Computed values

Crystal	System	Method	Remark	Shortest N-Zn bond length between adsorbate and surface [Å]	Shortest Si-O bond length between adsorbate and surface [Å]	Largest change in silicon-nitrogen bond length on adsorption [Å]	Largest change in carbon-nitrogen bond length on adsorption [Å]	Largest change in silicon-hydrogen bond length on adsorption [Å]
SiH2(NEt2)2 adsorbed on bare wurtzite ZnO(10-10)	coverage 0.54 per nm², intact	r2SCAN+rVV10	partly dissociated, with a bond stretched by over 18%	1.96	1.69	0.352	0.043	-0.011